Computed values

crystal & space group & case & measured & theory & remark & largest on-site spin moment [Bohr magnetons] \\
\hline
monoclinic YNiF5 (yttrium nickel fluoride) & C2/c & (110)-oriented surface, film thickness 10.1 Å & - & DFT (PBEsol) & not the ground state & 1.671 \\
monoclinic ScMnO3 (scandium manganese oxide) & P21/c & - & ScMnO3 (hexagonal YMnO3 type, P63cm): ordered moment = 4 μB (for Mn, approximate, neutron diffraction) & r2SCAN+rVV10 & not the ground state & 3.414 \\